compound & space group & case & theory & remark & result \\
\hline
Hf₃FeIr₂ & #123 & - & r²SCAN & doubtful: the run may have ended in a false, metastable or unconverged electronic or spin state & density of states within about 0.2 eV of the Fermi level 0.762 states/eV per atom; spin polarisation near the Fermi level -1.46 %; largest spin moment on one atom 0.177 μB \\
ordered Mg₀.₆Cd₀.₄S & #160 & - & r²SCAN+rVV10 & - & volume 20.5 Å³ per atom \\
Ag2Sn3GeAs6 & P1 & - & MACE-MPA-0 (machine-learned potential) & - & formation energy -0.01 eV per atom \\
LaMnSbO₆ & #149 & under biaxial strain of +1% in the (0001) plane & rVV10+U & - & calculated band gap 1.85 eV \\
Cu₂ZnGeSTe₃ & #38 & at a pressure of 1.5 GPa & PBEsol & - & volume 23.8 Å³ per atom \\
Pd₂AuIn & #123 & - & PBEsol & - & formation energy -0.46 eV per atom \\
C7H5BrSe2 & P21 & - & r²SCAN & doubtful: it includes the strain energy of another functional's geometry & formation energy 0.12 eV per atom \\
Ti₃NP & #140 & - & mBEEF & doubtful: it includes the strain energy of another functional's geometry & formation energy -1.18 eV per atom \\
PbVO₃ & #62 & at the lattice parameters of CaVO₃ & r²SCAN & - & bulk modulus 297 GPa \\
NiPdSi₂O₈ & #44 & - & r²SCAN & - & density 5.553 g/cm³; mean distance to the nearest neighbour 1.782 Å; lattice constant a 6.039 Å; lattice constant b 6.097 Å; lattice constant c 5.674 Å; mean distance from the Si site to its 6 nearest neighbours 1.791 Å \\
Ba₂ScNbO₆ & #38 & - & mBJ & - & hole mass (harmonic mean over directions) 1.957 m_e \\
Mo3Hf2Ta3C8 & P2/m & - & PBEsol & - & density of states within about 0.4 eV of the Fermi level 0.330 states/eV per atom \\
Zn5Se4Te & I4/mmm & - & MACE-MPA-0 (machine-learned potential) & - & elastic constant C44 33.59 GPa; Poisson's ratio (Hill average) 0.278; longitudinal speed of sound in a polycrystal 4.123 km/s; transverse speed of sound in a polycrystal 2.287 km/s; elastic Debye temperature 278.3 K \\
Ba₂CuNi₃P₈ & #115 & - & r²SCAN & - & density of states within about 0.4 eV of the Fermi level 0.310 states/eV per atom \\
In₃Ga₃PAs₅ & #146 & -1% uniaxial deformation along [0001] & r²SCAN0 & - & calculated band gap 1.45 eV \\
Ag3Ga2BiSe6 & C2/m & - & BEEF-vdW & - & formation energy -0.27 eV per atom \\